First-principles data

At the DFT-LDA level, NiCo6Ge (space group P-6m2) shows a cell volume per atom of 10 Å^3/atom.
According to BEEF-vdW, IrCo2Pd2 (space group P4/n) has a near-Fermi-level density of states (DOS, window half-width ≈ 0.4 eV) of 1.256 states/eV per atom, a spin polarisation near the Fermi level of -26.96 % and a maximum site-projected spin moment of 1.871 μ_B.
According to HSE06 hybrid DFT, Al2Te3 (space group I41md) has a computed minimum direct band gap of 2.615 eV and a median photon energy hν for optical transitions of 5.280 eV. Experiment gives Al2Te3 (hexagonal, P63mc) a band gap of 2.3 eV.
According to DFT-LDA, FeAgCu2 (space group I-4m2) has a softest optical mode frequency at q = 0 (negative if unstable) of 147.2 cm-1.
According to HSE06 hybrid DFT, Ta2Zn (space group Fmmm) (remark: doubtful: it includes the strain energy of another functional's geometry) has a ΔHf of 0.0 eV atom⁻¹.
According to HSE06 hybrid DFT, Ce3Pt4Ge2Si2 (space group Immm) (4.5 GPa) (remark: doubtful: the cells may be in different spin or electronic states, so their differences needn't come from the stated change) has a net magnetization of 0.3 Bohr magnetons per atom.
According to vdW-DF3-opt2, Al3Te2Se2 (space group C2/m) (+1.5% biaxial strain in the (100) plane) has a near-Fermi-level density of states (DOS, window half-width ≈ 0.2 eV) of 0.233 states/eV per atom.
At the LDA (VWN) level, Ni2Cu4Al9 (space group P-3m1) shows a near-Fermi-level density of states (DOS, window half-width ≈ 0.4 eV) of 0.241 states/eV per atom.
At the r2SCAN meta-GGA level, MoGe2 (space group P6222) (-1.5% biaxial strain in the (0001) plane) shows a strain energy per atom of 6.949 meV per atom and an average in-plane stress (tensile positive) of -5.110 GPa.
According to BEEF-vdW, Pt2Ni9Ge (space group I4/mmm) (I4/mmm chemical order, 67% hetero-pairs) (remark: doubtful: it includes the strain energy of another functional's geometry) has a relative energy E_rel (reference: P4/mmm ordering) of 0.565 meV per atom.
According to r2SCAN meta-GGA, MnAl3 (space group P42/mnm) has a near-Fermi-level density of states (DOS, window half-width ≈ 0.4 eV) of 0.197 states/eV per atom, a spin polarisation near the Fermi level of 34.68 % and a maximum site-projected spin moment of 1.146 μ_B.
According to HSE06+D3, C14H24Sn2 (space group C2/m) has a density of 1.637 g/cm^3, a mean distance to the closest neighbouring atom of 1.145 Å, a unit-cell parameter b of 10.93 Å, a unit cell dimension c of 5.736 Å, a lattice angle β of the conventional cell of 107.6 deg and an average distance from the Sn site to its 4 nearest neighbors of 2.127 Å.
According to MVS, CaBi2ZrO6 (space group R3) has an optical absorption threshold at 10 per micron of 3.870 eV, a reflectance (589 nm) of 16.00 %, an index of refraction at 589 nm of 2.333, an imaginary part of the refractive index at 589 nm of 0.000, an index of refraction at 193 nm of 2.466 and an imaginary part of the refractive index at 193 nm of 1.457.
According to GGA-PBEsol, Ba2ScTaO6 (space group P4/mmm) (remark: doubtful) has a mean clamped-ion dielectric constant of 5.165 and a long-wavelength index of refraction (isotropic average) of 2.273.
At the HSE06+D3 level, C18H4Cl4N4S4 (space group P-1) (at 2 GPa) shows a computed band gap of 1.8 eV.
According to SevenNet-0 (machine-learned potential), LaHfSbO6 (space group P312) (+1% isotropic strain within the (11-20) plane) has a strain energy per atom of 1.603 meV per atom and an average in-plane stress (tensile positive) of 1.739 GPa.
According to PET-OMat-S (machine-learned potential), NiZnGe6N6 (space group Fm-3m) has a ΔHf of 1.2 eV atom⁻¹.
At the MACE-MPA-0 (machine-learned potential) level, LiAlPb2O6 (space group P-31m) (remark: without LO-TO splitting) shows a highest-frequency Γ mode without LO–TO splitting of 660 cm-1.
At the r2SCAN+D3(BJ) level, La2Te2S (space group R-3m) shows a cell volume per atom of 35 Å^3/atom.
According to WC, Sc2IrAgAl4 (space group Amm2) has a near-Fermi-level density of states (DOS, window half-width ≈ 0.2 eV) of 0.450 states/eV per atom.
According to r2SCAN meta-GGA, Pb4Ge7C5 (space group Pm) (10 GPa) has a near-Fermi-level density of states (DOS, window half-width ≈ 0.4 eV) of 0.248 states/eV per atom.
According to GGA-PBEsol, BaZrAs2 (space group P63/mmc) (+1% (10-10) biaxial strain, out-of-plane dimension fixed) has a near-Fermi-level density of states (DOS, window half-width ≈ 0.2 eV) of 0.209 states/eV per atom, a strain energy per atom of 2.432 meV per atom and an average in-plane stress (tensile positive) of 1.595 GPa.
According to GGA-PBEsol, MnCo7 (space group Fm-3m) (+2% isotropic strain within the (001) plane) has an average in-plane stress (tensile positive) of 4.612 GPa.
At the GGA-PBEsol level, Ag4InSn2Sb (space group I4/mmm) shows a near-Fermi-level density of states (DOS, window half-width ≈ 0.2 eV) of 0.460 states/eV per atom.
At the GGA-PBEsol level, FeCo4Ni (space group P6/mmm) (in the FeCo4Pt lattice) shows a mean distance to the closest neighbouring atom of 2.370 Å and an average distance from the Ni site to its 14 nearest neighbors of 2.610 Å.
At the SevenNet-l3i5 (machine-learned potential) level, Cr3Mo3Sn2 (space group R-3) shows a C44 of 43.65 GPa, a ν_VRH of 0.397, a polycrystalline longitudinal sound velocity of 5.271 km/s, an isotropic aggregate VS of 2.177 km/s and a θD^el of 295.4 K.
According to HSE06+D3, octahydridosilsesquioxane (Si2O3H2) (space group R-3) has a computed minimum direct band gap of 8.253 eV and a median photon energy hν for optical transitions of 13.73 eV.
At the r2SCAN meta-GGA level, Co4PdPt (space group Cm) (FM ordering) shows a cell volume per atom of 12 Å^3/atom.
According to PBEsol+DMFT, TiMn2Te6 (space group C2/m) has a highest long-lived on-site d-electron moment in the paramagnetic (PM) phase of 2.899 μ_B and a max. instantaneous d moment of 3.177 μ_B.
According to PBEsol+D3, Na2BrI (space group Imma) has a shear modulus (VRH average) of 12.03 GPa, a polycrystalline Young's modulus (Hill) of 30.54 GPa, a ν_VRH of 0.270, a polycrystalline longitudinal sound velocity of 3.218 km/s and an isotropic aggregate VS of 1.807 km/s.
According to MS2, Ba2Ag2Pd2Sb3 (space group I-4m2) (remark: doubtful: it includes the strain energy of another functional's geometry) has a ΔHf of -0.7 eV atom⁻¹.
At the optB88-vdW level, Hf4TiSSe9 (space group Cm) (remark: doubtful: it includes the strain energy of another functional's geometry) shows a ΔHf of -1.4 eV atom⁻¹.